* rhombohedral Ba2LaTaS6 in R-3: MACE-MPA-0+D3(BJ) (machine-learned potential) (remark: without LO-TO splitting) highest optical phonon frequency at Γ 412 1/cm
* orthorhombic YZn2AlSi in Imm2: HSE06 (remark: without LO-TO splitting) highest optical phonon frequency at Γ 375 1/cm